Au₂AgIn₂Sn [P4̄m2], -2.25% biaxial strain in the (001) plane, other dimensions held
functional: r²SCAN
average DOS within approximately ±0.2 eV of the Fermi level: 0.332 states/eV per atom
average in-plane normal stress (+ tensile, − compressive): -4.104 GPa

TaPd [Pmma]
functional: rev-vdW-DF2
average DOS within approximately ±0.2 eV of the Fermi level: 0.977 states/eV per atom
mean magnitude of the group velocity on the Fermi surface: 3.563 10⁵ m/s

In4P3Sb [P-43m]
functional: r²SCAN
lowest zone-centre optic mode frequency (negative when imaginary): 57.52 1/cm
directionally averaged lattice thermal conductivity κ_L at 300 K: 20.00 W m-1 K-1
average κ_L at 300 K (isotopically pure): 20.11 W m-1 K-1

In₄AlP₄As [Imm2], +3% biaxial strain in the (010) plane
functional: PBEsol+D3(BJ)
theoretical lowest direct band-gap energy E_dir: 0.410 eV

KNaTa₂O₆ [Fm3̄m], -1.5% biaxial strain in the (001) plane
functional: PBEsol
energy relative to the unstrained structure: 9.944 meV per atom
average in-plane normal stress (+ tensile, − compressive): -8.449 GPa

Pt₃Ag₂Cu [P3̄m1]
functional: HSE06
average DOS within approximately ±0.2 eV of the Fermi level: 0.311 states/eV per atom

LiBSe₂ [I4̄2d], at 4.5 GPa
functional: WC
theoretical energy gap: 1.64 eV

Mg₆ZnO₇ [I4/mmm]
functional: PBEsol
electron effective mass: 0.40 m_e

InAlP2 [P3m1], +1.5% biaxial strain in the (0001) plane
functional: PBEsol
lowest zone-centre optic mode frequency (negative when imaginary): 72.88 1/cm
directionally averaged lattice thermal conductivity κ_L at 300 K: 35.65 W m-1 K-1
lattice thermal conductivity perpendicular to the c axis at 300 K: 40.55 W m-1 K-1
lattice thermal conductivity parallel to c (300 K): 25.83 W m-1 K-1
average κ_L at 300 K (isotopically pure): 35.76 W m-1 K-1

GaIn₃As₄ [P2/m]
functional: r2SCAN-L
average DOS within approximately ±0.2 eV of the Fermi level: 0.392 states/eV per atom

Sc₂AlGa [Amm2]
functional: SG4
volume per atom: 19.4 Å³/atom

Ru₂Pt₃Ag [P4/mmm]
functional: HSE06
theoretical energy gap: 0.00 eV

LaCu2Zn3 [P6/mmm]
functional: PBEsol
lowest zone-centre optic mode frequency (negative when imaginary): 100.7 1/cm
ρ_ph(300 K) in the ab plane: 18.64 micro-ohm cm
ρ_ph(300 K) along c: 15.51 micro-ohm cm
λ_ep: 0.378
mean free path of electrons at 300 K: 7.431 nm

YCo₂Si₂ [I4/mmm], on the lattice of CaCo2Si2
functional: HSE06
lowest zone-centre optic mode frequency (negative when imaginary): 171.8 1/cm

Mg₂Cd₂Se₃Te [Cm]
functional: PET-OMAD-S (machine-learned potential)
heat of formation: -0.76 eV atom⁻¹

Mg₂CdZnTe₄ [I4̄2m]
functional: PBEsol
volume per atom: 32.1 Å³/atom